DFT-LDA gives HgSTe₄Zn₄ in I4̄ an enthalpy of formation of -0.44 eV atom⁻¹.

SCAN predicts that HfAuAl in P63/mmc (remark: doubtful: it includes the strain energy of another functional's geometry) has an enthalpy of formation of -0.76 eV atom⁻¹.

mBEEF predicts that MgS₂TeZn₂ in P3m1 has an enthalpy of formation of -0.96 eV atom⁻¹.

rev-vdW-DF2 gives BaBiCaPb in Pmmm an enthalpy of formation of -0.64 eV atom⁻¹.

vdW-DF3-opt1 predicts that Bi₄Ir₄Se₃Te in R3 (remark: doubtful: it includes the strain energy of another functional's geometry) has an enthalpy of formation of -0.22 eV atom⁻¹.

SCAN gives MoPt₄ in I4/m (remark: doubtful: it includes the strain energy of another functional's geometry) an enthalpy of formation of -0.34 eV atom⁻¹.

HSE06 hybrid DFT predicts that Ag₂Ba in P6/mmm has an enthalpy of formation of -0.28 eV atom⁻¹.

SCAN+rVV10 gives Cu₂P₂Y in P3̄m1 an enthalpy of formation of -0.83 eV atom⁻¹.

r2SCAN+rVV10 gives As₈MgSn₄Zn₃ in P1 an enthalpy of formation of -0.27 eV atom⁻¹.

RPA@PBEsol predicts that FeOsRhGe in F-43m (remark: doubtful: it includes the strain energy of another functional's geometry) has an enthalpy of formation of -0.09 eV atom⁻¹.

GGA-PBEsol predicts that CoLaNiP₂ in I4̄m2 has an enthalpy of formation of -1.05 eV atom⁻¹.

MS-B86bl gives CrB-type YGe in Cmcm an enthalpy of formation of -0.95 eV atom⁻¹.

r2SCAN meta-GGA gives BrCd₃I₂P in Pm an enthalpy of formation of -0.70 eV atom⁻¹.

MS2 gives CuIn₃Mg₃Rh₂ in P6̄2m an enthalpy of formation of -0.30 eV atom⁻¹.

HSE06 hybrid DFT predicts that Hf₃MgN₄ in Pm3̄m (remark: doubtful: it includes the strain energy of another functional's geometry) has an enthalpy of formation of -1.81 eV atom⁻¹.

GGA-PBEsol predicts that ordered Sr₀.₅Ca₀.₅O in I4₁/amd has an enthalpy of formation of -2.92 eV atom⁻¹.